Calculated properties

compound & system & functional & remark & ⁹¹Zr anisotropic hyperfine coupling constant b (A∥ = a + 2b) [MHz] \\
\hline
monoclinic zirconia & nitrogen-tantalum pair ($\mathrm{N_{O}}$–$\mathrm{Ta_{Zr}}$), charge +1, spin 1/2, on the O site with 3 Zr at a mean 2.09 Å, about C1 symmetry, nucleus: Zr with 6 O at 2.03 to 2.26 Å and 1 N at 2.25 Å, 2.25 Å from the atom with the most spin & PBEsol on HSE06 geometries & hardly checked against measurements for such a metal; this charge is never the stable one; the isotropic part lacks core polarization & 0.37 \\